Computed values

1. CdSnP2 chalcopyrite, temperature: 300, mass of: P, mass: 74.9: Boltzmann equation in r2SCAN, with P's mass set to 74.9 Tr(κph)/3 at room temperature from the phonon Boltzmann equation at the r2SCAN level, with one atomic species assigned a different mass 12.48 W m-1 K-1, maximum directional κL at room temperature from the r2SCAN phonon Boltzmann transport equation with one element's mass modified 12.79 W m-1 K-1, lattice thermal conductivity along the least conductive direction at room temperature (BTE, r2SCAN, one element's atomic mass modified) 12.32 W m-1 K-1, lattice thermal conductivity anisotropy κ_max/κ_min at room temperature with one element's mass changed (BTE, r2SCAN) 1.04, isotopically pure average lattice thermal conductivity at room temperature (r2SCAN, BTE, one element's mass changed) 12.66 W m-1 K-1, mean relative phonon linewidth at room temperature (BTE, r2SCAN, one element's mass changed) 1.23 %